Computed values

CaCu2F12 (space group P-4m2) by r²SCAN+rVV10 => computed band gap 0.61 eV
Nb2V5Mo4 (space group P-1) by DFT (r2SCAN) => computed band gap 0.00 eV
Cs3AgO2 (space group Pnnm) by hybrid DFT (HSE06) => computed band gap 2.86 eV
K2SrMnBr6 (space group P2_1/c) by r²SCAN+U+rVV10 => computed band gap 4.45 eV